First-principles data

InGaZnO$_4$ (amorphous, low density, 5.24 g/cm³), Zn atom (neighbours O at 1.95, 1.96 and 1.97 Å; nearest metal Zn at 2.79 Å; 2.14 Å from the defect) at an O vacancy holding one H (charge 0; as H on metal; the missing O was bonded to 1 In and 2 Zn; nearest metals Zn at 1.8 Å, In at 1.9 Å, Zn at 2.1 Å, Zn at 2.5 Å and Zn at 3.2 Å) by r2SCAN (remark: not checked against measurements; a learned potential made the glass; the isotropic part lacks core polarization; this form is never the stable one in HSE06) => isotropic ⁶⁷Zn hyperfine coupling 32.8 MHz, principal ⁶⁷Zn hyperfine value (smallest in size) 27.1 MHz, principal ⁶⁷Zn hyperfine value (middle in size) 29.9 MHz, principal ⁶⁷Zn hyperfine value (largest in size) 41.5 MHz